{"compound": "tetragonal Ba2CoZnN", "space_group": "P4/mmm, tetragonal", "method": "DFT-PBEsol", "elastic modulus C33 [GPa]": 239.4, "elastic modulus C44 [GPa]": 22.93, "Poisson's ratio (Voigt–Reuss–Hill average)": 0.288, "polycrystalline longitudinal elastic wave velocity vl [km s⁻¹]": 4.067, "S-wave velocity of the polycrystalline material [km s⁻¹]": 2.217, "Debye temperature ΘD from the average sound velocity [K]": 260.1}
{"compound": "orthorhombic Lu5N3O3", "space_group": "Pmm2, orthorhombic", "method": "DFT-PBEsol", "lowest optical phonon frequency at Γ (imaginary shown as negative) [cm^-1]": 20.91}
{"compound": "monoclinic NbWSe5", "space_group": "P21/m, monoclinic", "system": "+2.4% equibiaxial strain in (100), other strain components zero", "method": "rev-vdW-DF2", "theoretical VBM–CBM gap [eV]": 0.0}
{"compound": "L11 PtCo", "space_group": "R-3m", "method": "BEEF-vdW", "N(E) within ~0.2 eV of EF [states/eV per atom]": 1.110, "avg. Fermi velocity vF [10⁵ m/s]": 3.745, "spin polarization near the Fermi level [%]": -67.52, "largest atomic spin magnetic moment [μB]": 1.913, "expt.": "PtCo (CuAuI type, P4/mmm): ordered moment = 1.6 μB (for Co, ordered)"}
{"compound": "triclinic C20H14N4", "space_group": "P-1, triclinic", "system": "pressurized to 3 GPa", "method": "PBEsol+D3(BJ)", "theoretical VBM–CBM gap [eV]": 1.8}
{"compound": "tetragonal V4CrRu", "space_group": "P4/mmm, tetragonal", "method": "MACE-MPA-0 (machine-learned potential)", "elastic modulus C44 [GPa]": 80.66, "Poisson's ratio (Voigt–Reuss–Hill average)": 0.321, "polycrystalline longitudinal elastic wave velocity vl [km s⁻¹]": 6.920, "S-wave velocity of the polycrystalline material [km s⁻¹]": 3.552, "Debye temperature ΘD from the average sound velocity [K]": 502.5}
{"compound": "tetragonal ordered Sn0.2Ge0.8S0.4Te0.6", "space_group": "I4mm, tetragonal", "method": "DFT-HSE06", "theoretical smallest direct gap [eV]": 0.394}
{"compound": "monoclinic ordered Ta0.5Nb0.5C", "space_group": "C2/m, monoclinic", "method": "DFT-PBEsol", "cell volume per atom [A^3/atom]": 13}
{"compound": "triclinic C9H11ClN2O", "space_group": "P-1, triclinic", "system": "pressurized to 2 GPa", "method": "HSE06+D3", "theoretical smallest direct gap [eV]": 3.589}
{"compound": "rhombohedral InGaMgS4", "space_group": "R3m, rhombohedral", "method": "DFT-PBEsol", "cell volume per atom [A^3/atom]": 21}
{"compound": "Hf3Br2Cl4", "space_group": "P3m1", "method": "rev-vdW-DF2", "electron band mass [mₑ]": 0.56}
{"compound": "rhombohedral NiO", "space_group": "R-3m, rhombohedral", "system": "+0.75% axial strain in the [1-100] direction", "method": "RS-DDH", "largest atomic spin magnetic moment [μB]": 1.583, "expt.": "unstrained NiO (rhombohedral, R-3m): ordered moment = 2 μB (for Ni, neutron diffraction)"}
{"compound": "trigonal Hf3Ta2SbN6", "space_group": "P3m1, trigonal", "method": "SOGGA", "cell volume per atom [A^3/atom]": 12}
{"compound": "MgZn2Se2Te", "space_group": "P3m1", "method": "DFT-r2SCAN", "theoretical smallest direct gap [eV]": 0.940}
{"compound": "EuSe2", "space_group": "P4/nmm", "method": "DFT-r2SCAN", "E_form [eV atom⁻¹]": -1.6}
{"compound": "TiMo2TaS8", "space_group": "P-6m2", "system": "-0.8% uniaxial strain along [1-100]", "method": "GFN1-xTB (tight binding)", "remark": "doubtful: it relaxed to a cell whose proportions differ from the given one's by over 8%", "N(E) within ~0.4 eV of EF [states/eV per atom]": 0.454, "strain-induced change in total energy [meV atom⁻¹]": 0.420, "σ_uniaxial (tensile > 0) [GPa]": -1.028}